Calculated properties

| formula | space group | system | functional | remark | result |
|---|---|---|---|---|---|
| tetragonal rhenium molybdenum oxide Re2MoO9 | I4/mmm | I4/mmm configuration, 67% heteroatomic pairs | DFT (r2SCAN) | - | electronic density of states near the Fermi level (within about 0.4 eV) 0.187 states/eV per atom |
| Ti3VO8 | C2/m | +3.6% shear strain between [010] and [100] | DFT-PBE | doubtful | electronic density of states near the Fermi level (within about 0.4 eV) 0.280 states/eV per atom; electron spin polarization in an energy window around EF 89.55 % |
| orthorhombic PdS2 (palladium disulfide) | Pbca | - | vdW-DF-C09 | doubtful: it relaxed to a cell whose proportions differ from the given one's by over 8% | electronic density of states near the Fermi level (within about 0.4 eV) 0.343 states/eV per atom |
| WMoC | Pnc2 | +1% uniaxial strain along [100] | RPBE | - | electronic density of states near the Fermi level (within about 0.4 eV) 0.531 states/eV per atom |
| orthorhombic tantalum tungsten silicide TaW3Si8 | Cmmm | - | TPSS | doubtful: the k-mesh, or the interpolation on it, may be too coarse | electronic density of states near the Fermi level (within about 0.4 eV) 0.231 states/eV per atom |
| monoclinic Fe2Ta4S5Se5 | Cm | ferromagnetic order | DFT-PBE | - | electronic density of states near the Fermi level (within about 0.4 eV) 0.379 states/eV per atom; electron spin polarization in an energy window around EF -3.39 %; largest local spin magnetic moment μ_spin 0.978 μ_B |
| GdFeO3-type monostrontium ruthenate | - | - | DFT-PBE | - | electronic density of states near the Fermi level (within about 0.4 eV) 0.838 states/eV per atom |
| trigonal titanium tantalum carbide Ti3Ta5C4 | P3m1 | - | DFT-PBEsol | - | electronic density of states near the Fermi level (within about 0.4 eV) 0.638 states/eV per atom |
| monoclinic TaW3GeSi7 | Cm | uniaxially strained by +4.5% along [010], zero transverse strain | DFT-PBE | doubtful: the average over energy may be far from the value at the Fermi level itself, and can even change the other way | electronic density of states near the Fermi level (within about 0.4 eV) 0.223 states/eV per atom |
| cubic Co9S8 (nonacobalt octasulfide) | Fm-3m | +2% (001) biaxial strain, out-of-plane dimension fixed | DFT (r2SCAN) | - | electronic density of states near the Fermi level (within about 0.4 eV) 0.460 states/eV per atom; total energy per atom referenced to zero strain 10.17 meV per atom; average in-plane stress (tensile positive) 5.958 GPa |
| Sn5SbAs6 | Cm | - | rev-vdW-DF2 | - | electronic density of states near the Fermi level (within about 0.4 eV) 0.417 states/eV per atom |
| orthorhombic niobium hafnium oxide Nb3HfO8 | Immm | - | DFT-PBE | - | electronic density of states near the Fermi level (within about 0.4 eV) 0.306 states/eV per atom |
| Fe7CoNi6 | P4/mmm | - | LDA (VWN) | - | electronic density of states near the Fermi level (within about 0.4 eV) 1.101 states/eV per atom; electron spin polarization in an energy window around EF -5.50 %; largest local spin magnetic moment μ_spin 2.437 μ_B |
| hexagonal Co6TiSiGe5 | P6mm | +1.5% uniaxial deformation along [0001] | DFT-PBE | - | electronic density of states near the Fermi level (within about 0.4 eV) 0.761 states/eV per atom; largest local spin magnetic moment μ_spin 0.000 μ_B; electron spin polarization in an energy window around EF -1.39 % |
| tetragonal Ca3Cu2O4Cl2 | I4/mmm | - | DFT (r2SCAN) | - | electronic density of states near the Fermi level (within about 0.4 eV) 0.137 states/eV per atom |
| MnFePtNi9 | Amm2 | - | WC | - | electronic density of states near the Fermi level (within about 0.4 eV) 1.125 states/eV per atom; electron spin polarization in an energy window around EF -37.68 %; largest local spin magnetic moment μ_spin 3.130 μ_B |
| trigonal VPtS2Se2 | P3m1 | in the SnPtS2Se2 lattice | DFT (r2SCAN) | - | electronic density of states near the Fermi level (within about 0.4 eV) 0.486 states/eV per atom; electron spin polarization in an energy window around EF 70.89 %; largest local spin magnetic moment μ_spin 1.592 μ_B |
| orthorhombic indium gold oxide InAuO | Cmme | - | DFT-PBE | - | electronic density of states near the Fermi level (within about 0.4 eV) 0.140 states/eV per atom |
| trigonal magnesium copper oxide MgCu2O3 | P3m1 | - | DFT-PBE | doubtful | electronic density of states near the Fermi level (within about 0.4 eV) 0.841 states/eV per atom; electron spin polarization in an energy window around EF -16.04 % |
| MnFeCr4S8 | F-43m | - | DFT-PBE | not the ground state | electronic density of states near the Fermi level (within about 0.4 eV) 0.454 states/eV per atom; electron spin polarization in an energy window around EF -18.65 %; largest local spin magnetic moment μ_spin 3.953 μ_B |
| orthorhombic barium strontium tantalum oxide BaSr2Ta3O9 | Cmmm | - | DFT-PBEsol | - | electronic density of states near the Fermi level (within about 0.4 eV) 0.233 states/eV per atom |
| hexagonal Ti6AlSiC4 | P-6m2 | -2.25% equibiaxial strain in (0001) | DFT-PBEsol | - | electronic density of states near the Fermi level (within about 0.4 eV) 0.324 states/eV per atom; average in-plane stress (tensile positive) -10.05 GPa |
| monoclinic Sn3Si4C5Ge2 | Cm | -2.4% equibiaxial strain in (001) | DFT-PBEsol | - | electronic density of states near the Fermi level (within about 0.4 eV) 0.165 states/eV per atom; total energy per atom referenced to zero strain 13.26 meV per atom; average in-plane stress (tensile positive) -5.950 GPa |
| tetragonal tin copper oxide Sn5CuO6 | P4mm | at 4 GPa | r2SCAN+D3(BJ) | - | electronic density of states near the Fermi level (within about 0.4 eV) 0.134 states/eV per atom |